Computed values

r²SCAN+rVV10 run on RbPu₂Br₅ (I4/mcm, No. 140) finished: magnetic moment on the plutonium atom = 5.49 μ_B